First-principles data

cubic Cs2HfF6 (space group Fm-3m, cubic) was studied in DFT (PBEsol), where its Voigt-Reuss-Hill Poisson ratio ν_VRH equals 0.337, its speed of sound (longitudinal, polycrystalline) equals 2.096 km s⁻¹, its transverse sound velocity v_t of the polycrystalline aggregate equals 1.041 km s⁻¹ and its elastic Debye temperature θ_D equals 125.5 K. monoclinic Tl2GeSeTe (space group P21/m, monoclinic) was studied in vdW-DF-cx, where its calculated bandgap equals 0.54 eV. Within r2SCAN meta-GGA, trigonal ordered ZnS0.8Te0.2 (space group P3m1, trigonal) (-2% [1-100] uniaxial strain) is found to have a softest optical mode frequency at q = 0 (negative if unstable) of 22.98 cm-1. Within GFN1-xTB (tight binding), trigonal W3MoS2Se6 (space group P3m1, trigonal) (+1.5% biaxial strain parallel to (0001), zero out-of-plane strain) (remark: doubtful: it relaxed to a cell whose proportions differ from the given one's by over 8%; without LO-TO splitting) is found to have a highest-frequency Γ mode without LO–TO splitting of 424 cm-1. Within PET-OMAD-S+D3(BJ) (machine-learned potential), orthorhombic Al2SSe2 (space group Imm2, orthorhombic) is found to have a K_0 of 39 GPa. Ca4SOF4 (space group C2/m) was studied in r2SCAN meta-GGA, where its density equals 3.042 g/cc, its mean nearest-neighbor separation equals 2.359 Å, its lattice parameter along the a axis equals 14.05 Å, its unit-cell edge length b equals 3.799 Å, its c lattice constant equals 6.569 Å and its cell angle beta (conventional cell) equals 117.7 degrees. Within HSE06 hybrid DFT, orthorhombic Ca4Au4AsP3 (space group Imm2, orthorhombic) is found to have a calculated bandgap of 0.00 eV. Within MACE-MPA-0 (machine-learned potential), orthorhombic TaNbTi (space group Imma, orthorhombic) is found to have a softest optical mode frequency at q = 0 (negative if unstable) of 41.35 cm-1. trigonal Mo3Se4Te2 (space group P-3m1, trigonal) was studied in rVV10, where its softest optical mode frequency at q = 0 (negative if unstable) equals 12.25 cm-1. cubic LiHfPtAl (space group F-43m, cubic) was studied in r2SCAN+rVV10, where its volume equals 15.4 A^3/atom. Rb2Ag2SeTe (space group P-6m2) was studied in vdW-DF3-opt2, where its K_0 equals 28 GPa. monoclinic Ag2HgSnS3Se (space group Cm, monoclinic) (+1% [010] uniaxial strain) was studied in DFT (PBEsol), where its softest optical mode frequency at q = 0 (negative if unstable) equals 23.18 cm-1. Fr4BiAsN4 (space group Fmm2) was studied in HSE06 hybrid DFT, where its calculated bandgap equals 0.56 eV. Within SCAN0, trigonal MgZn2SeTe2 (space group P3m1, trigonal) (+3.6% [0001] uniaxial strain) is found to have a calculated bandgap of 2.19 eV. tetragonal Nb4Co3Ir (space group I4/mmm, tetragonal) (-4.5% [110] uniaxial strain) was studied in HSE06 hybrid DFT, where its D(E) averaged from about 0.2 eV below to about 0.2 eV above E_F equals 0.747 states/eV per atom, its energy relative to the unstrained structure equals 8.783 meV/atom and its uniaxial normal stress (compression negative) equals -4.309 GPa. Within r2SCAN meta-GGA, orthorhombic IrAsTe (space group Pmn21, orthorhombic) (-2% isotropic strain within the (100) plane) is found to have a lattice parameter along the a axis of 3.994 Å, a unit-cell edge length b of 4.965 Å, a c lattice constant of 6.086 Å, a density of 10.86 g/cc, a mean nearest-neighbor separation of 2.491 Å and a minimum distance from As to its nearest neighbors of 2.446 Å. In the lab, unstrained IrAsTe (pyrite type, Pa-3) shows a density of 11.19 g/cm³ (298 K, X-ray density).